Simulation summary

We ran PET-MAD-S 1.6 (machine-learned potential) on C2N3Nb4Zr (R-3m, #166) and found that its bulk modulus B is 252 GPa.